Simulation summary

| crystal | symmetry | theory | result |
|---|---|---|---|
| Ba3Mg4Ga4 | Immm | r2SCAN | barium 5p occupation number per atom 6.0; normalized first moment of the occupied Ba 5p projected density of states about EF -13.60 eV; gallium 4s occupation number per atom 1.6; normalized first moment of the occupied Ga 4s projected density of states about EF -5.73 eV; gallium 4p occupation number per atom 3.3; normalized first moment of the occupied Ga 4p projected density of states about EF -1.25 eV |
| CaSc2Zn9 | R-3m | r2SCAN | scandium 3d occupation number per atom 2.2; normalized first moment of the occupied Sc 3d projected density of states about EF -1.48 eV; zinc 3d occupation number per atom 10; normalized first moment of the occupied Zn 3d projected density of states about EF -7.54 eV |
| Na2Sc2NpS6 | C2/m | r2SCAN | scandium 3d occupation number per atom 1.6; neptunium 6d occupation number per atom 2.4; neptunium 5f occupation number per atom 3.9; VBM-referenced center of mass of the occupied Np 5f partial DOS -0.53 eV; sulfur 3p occupation number per atom 4.8; VBM-referenced center of mass of the occupied S 3p partial DOS -2.05 eV |
| Li2EuSiS4 | I-42m | r2SCAN | europium 5d occupation number per atom 1.3; europium 4f occupation number per atom 7.0; VBM-referenced center of mass of the occupied Eu 4f partial DOS -0.05 eV; silicon 3p occupation number per atom 2.2; sulfur 3p occupation number per atom 4.9; VBM-referenced center of mass of the occupied S 3p partial DOS -4.28 eV |